compound  symmetry  functional  states at the Fermi level per eV per atom of its element (Sc 3d)  states at the Fermi level per eV per atom of its element (Pt 5d)  states at the Fermi level per eV per atom of its element (Zn 3d)
intermetallic ScPt₂Zn₃  P6/mmm  r²SCAN  1.24  0.18  0.014